Computed values

| Compound | Space group | System | Functional | Remark | Result |
|---|---|---|---|---|---|
| Sc$_4$Pt$_2$CuZn | R$\bar{3}$m | - | HSE06 hybrid DFT | doubtful: it includes the strain energy of another functional's geometry | heat of formation -0.92 eV per atom |
| Pb$_4$SnSSe$_4$ | I4/m | (100) face, slab thickness = 9.5 Å | HSE06 hybrid DFT | - | computed E$_g$^dir 1.384 eV |
| Ti$_5$Ru$_3$ | - | thin (110)-oriented layer, thickness ~9 Å, Ni replacing the outermost Ru atoms | HISS | - | work function 4.09 eV |
| InMnI$_3$ | C2/m | (001) face, slab thickness = 10.6 Å | HSE06 hybrid DFT | not the ground state | ionisation energy 6.27 eV |
| Ni2AuAgSn4 | C2/m | (010) surface, 8.2 Å film | r2SCAN meta-GGA | - | work function 4.60 eV |
| SrSn$_2$Ge$_2$ | - | thin (11$\bar{2}$0)-oriented layer, around 10 Å in thickness, indices relative to the ordered structure's axes | r2SCAN meta-GGA | - | work function 3.86 eV |
| YZrCo$_2$ | P4/mmm | (110) face, slab thickness = 6.8 Å | DFT-LDA | - | computed bandgap 0.00 eV |
| CaMnF$_6$ | P312 | neutral Ar in an interstitial position ($\mathrm{Ar_{i}}$), 24-site supercell | BEEF-vdW | - | total spin moment per cell 9.001 μB; largest on-site spin moment 2.725 μB |
| ordered Ni$_7$Ga$_{0.5}$Al$_{0.5}$ | P4/mmm | neutral Al on the Ni site ($\mathrm{Al_{Ni}}$) (site 3 of 5), 32-site supercell | r2SCAN meta-GGA | - | average outward relaxation of the first-neighbor shell around the defect 0.013 angstrom; maximum change in position of a host atom 0.103 angstrom |
| Ti$_4$Pd$_4$Zn | I4/mmm | (001) face, slab thickness = 7.6 Å | vdW-DF-cx | - | work function 3.73 eV |
| RuCoGa$_2$ | Fm$\bar{3}$m | - | r2SCAN meta-GGA | - | lattice parameter along the a axis 5.859 angstrom |
| AgZnGaTe3 | Cm | (010) surface, 6.5 Å film | HSE06 hybrid DFT | - | mean nearest-neighbor separation 2.610 angstrom; film thickness (nucleus to nucleus) 4.998 angstrom; closest atom–atom distance 2.535 angstrom |
| CoFCl | P21/m | sheet, 2 layers | HSE06 hybrid DFT | doubtful | orientationally averaged effective hole mass (harmonic average) 2.822 mₑ |
| ordered Hf$_{0.5}$Ti$_{0.5}$Ni | P2$_1$/m | - | DFT (PBEsol) | - | average DOS within approximately ±0.2 eV of the Fermi level 0.780 states/eV per atom |
| PtAgCu$_2$ | P4/mmm | Pd substitutional on Ag ($\mathrm{Pd_{Ag}}$), on 1 of 8 sublattice sites | EV93 | - | average DOS within approximately ±0.4 eV of the Fermi level 0.433 states/eV per atom |
| ReCr2O6 | P42/mnm | (101) surface, 8.0 Å film | DFT (PBEsol) | - | magnetic moment 0.76 μ_B/atom |